crystal & symmetry & theory & result \\
\hline
Cr$_{2}$Fe$_{3}$CoGa$_{2}$C$_{2}$ & Fmmm & DFT (r2SCAN) & DOS near E$_{F}$ (about ±0.4 eV) 0.675 states/eV per atom; spin polarisation in the vicinity of the Fermi level -32.95 %; highest Γ-point phonon frequency of the simulation cell 707.2 1/cm; highest spin magnetic moment among all atomic sites 2.279 Bohr magnetons; mixing enthalpy with respect to P4/mmm CrCo$_{2}$GaC and P4/mmm CrFe$_{2}$GaC 3.304 meV/atom \\
intermetallic La$_{2}$AlCd & Cmmm & DFT-PBEsol & DOS near E$_{F}$ (about ±0.4 eV) 0.822 states/eV per atom \\
Ca$_{2}$Os$_{2}$Si$_{2}$C & C2/m & SCAN+rVV10 & DOS near E$_{F}$ (about ±0.4 eV) 0.338 states/eV per atom \\
aluminum tin sulfide AlSnS$_{2}$ & I4/mcm & DFT (r2SCAN) & DOS near E$_{F}$ (about ±0.4 eV) 0.299 states/eV per atom \\